AbC AcB-stacked antiparallel heterobilayer of CdI₂-type ZnBr₂ (top) and ZrSe₂ (bottom), atomic planes listed from the bottom, A/B/C for anions, layers strained to share one in-plane unit cell / r²SCAN+rVV10 (remark: not checked against measurements) / vertical separation between the closest atomic planes of neighboring layers: 3.197 Å / potential step ΔV (upper minus lower vacuum): 117.8 mV / layer-breathing phonon frequency with the layers treated as rigid: 29.9 1/cm / interlayer electron transfer (bottom to top): -2.82 ×10¹² cm⁻²